DFT results

Task: estimate the r2SCAN result for a neutral vacancy on the W sublattice (site 1 of 2) in Ta5W2VC8 (Cm) (simulation box of 48 atoms).
Answer: average nearest-neighbor outward relaxation at the defect site 0.006 Å and max. displacement of host atoms 0.343 Å

Q: What does r2SCAN give for P-site Cl in Pa3P4 (I-43d) (1 in every 16 substituted)?
A: The near-Fermi-level density of states (DOS, window half-width ≈ 0.4 eV) is 1.377 states/eV per atom.